DFT results

In3Ga2P2Sb3 (space group R3m) | PET-OMAD-S+D3(BJ) (machine-learned potential) | G_VRH: 21.88 GPa | aggregate Young's modulus Y (VRH): 58.00 GPa | stiffness matrix element C11: 84.32 GPa | stiffness matrix element C12: 38.84 GPa | stiffness matrix element C13: 36.74 GPa | stiffness matrix element C33: 108.1 GPa
zircon (ZrSiO4), Mg atom occupying a Si lattice site (Mg_Si), 1 in 6 | r2SCAN | net spin magnetic moment per cell: 1.999 Bohr magnetons | highest spin moment of any atom: 0.294 Bohr magnetons
BaMgZn2Ga2 (space group P-3m1) | r2SCAN | unit-cell edge length a: 4.401 angstrom | lattice parameter c: 7.908 angstrom | ρ: 5.405 g/cm³ | mean distance to the closest neighbouring atom: 2.763 angstrom | smallest interatomic separation: 2.546 angstrom
cadmium mercury telluride CdHgTe2 (space group P3m1), (11-20) surface, 9.2 Å film | PBEsol | surface energy: 0.18 J m-2
tin zinc sulfide SnZnS2 (space group Cm), atomically thin sheet, 3 layers | HSE06+D3 (remark: doubtful) | E_vac − E_CBM: 4.00 eV
orthorhombic NiMnGe (space group Pnma) | N12 (remark: doubtful: it includes the strain energy of another functional's geometry) | enthalpy of formation: -0.39 eV atom⁻¹
WMo3Cu2Al10 (space group Cmmm), neutral W-on-Mo antisite (next to 12 Al), 32-atom cell | r2SCAN | electronic DOS in a window of about ±0.4 eV centered on the Fermi energy: 0.128 states/eV per atom
In5Cl3I2 (space group C2/m) | PBEsol (remark: doubtful: it relaxed to a cell whose proportions differ from the given one's by over 8%) | CBM effective mass: 0.23 m₀
V4Pd (space group Fmmm), (010) surface, 8.5 Å film | MEAM (force field) | surface energy: 2.53 J m-2
Pd-Ag-Ga compound Pd2AgGa (space group P4/mmm), (110) surface, 4.1 Å film | HSE12s | work function φ: 4.25 eV
TiNbCSn (space group P-3m1), neutral Ti on the Nb site (Ti_Nb), 32-atom cell, from the pure elements | HSE06 (remark: doubtful: it includes the strain energy of another functional's geometry) | defect formation enthalpy ΔH_f: -0.61 eV
cesium thallium vanadium selenide Cs2TlVSe4 (space group I-42m), (100) surface, 8.4 Å film | vdW-DF2 | E_vac − E_CBM: 3.87 eV
BaAgSF (space group P4/nmm), (100) surface, 8.4 Å film | HSE06 | theoretical energy band gap: 2.39 eV
barium silicide (BaSi2) (space group P6/mmm), Au atom occupying a Si lattice site (Au_Si), 1 in 24 | r2SCAN | unit-cell edge length a: 4.126 angstrom | average nearest-neighbor distance at the 3-coordinate dopant site: 2.435 angstrom
Zr-Nb-Co compound ZrNbCo4 (space group F-43m) | rMS-RPBEl | electronic DOS in a window of about ±0.4 eV centered on the Fermi energy: 1.124 states/eV per atom | DOS spin polarization near E_F: 10.66 % | highest spin moment of any atom: 1.245 Bohr magnetons
Pt-Sn compound Pt3Sn (space group P63/mmc) | HSE06 | electronic DOS in a window of about ±0.2 eV centered on the Fermi energy: 0.343 states/eV per atom
lanthanum platinum silicide La2PtSi2 (space group C2/m) | PBEsol | volume per atom: 22.7 Å³/atom
Sb2CrS6 (space group C2/m) | HSE06 | electronic DOS in a window of about ±0.2 eV centered on the Fermi energy: 0.255 states/eV per atom | DOS spin polarization near E_F: -26.46 % | highest spin moment of any atom: 2.901 Bohr magnetons
V-Cr compound V3Cr4 (space group R3m) | r2SCAN | unit-cell edge length a: 4.067 angstrom | lattice parameter c: 17.62 angstrom | ρ: 7.122 g/cm³ | mean distance to the closest neighbouring atom: 2.464 angstrom | smallest interatomic separation: 2.427 angstrom
Ni-Au-Zn compound NiAu2Zn3 (space group P4/mmm), (101) surface, 8.6 Å film | PBEsol | work function φ: 4.52 eV
indium selenide In3Se4 (space group R-3m), Hf atom occupying an In lattice site (Hf_In) (6-fold site), 1 in 12 | r²SCAN+D3(BJ) | substitution energy: -0.79 eV
chalcostibite copper antimony disulphide (space group Pnma), Ga atom occupying a Sb lattice site (Ga_Sb), 1 in 8 | r²SCAN+D3(BJ)+SOC (remark: doubtful: it includes the strain energy of another functional's geometry) | substitution energy: -0.56 eV
CdCu2GeSe2Te2 (space group Fmm2), As atom occupying a Te lattice site (As_Te), 1 in 8 | r2SCAN | unit-cell edge length a: 8.343 angstrom | unit-cell parameter b: 8.463 angstrom | lattice parameter c: 11.52 angstrom | average nearest-neighbor distance at the 4-coordinate dopant site: 2.420 angstrom | relative change in volume per atom: -1.531 %
Ti-Ni-Al compound TiNi3Al4 (space group I4/mmm), (100) surface, 3.9 Å film | HSEsol | electronic DOS in a window of about ±0.2 eV centered on the Fermi energy: 0.363 states/eV per atom | DOS spin polarization near E_F: 13.76 % | highest spin moment of any atom: 1.179 Bohr magnetons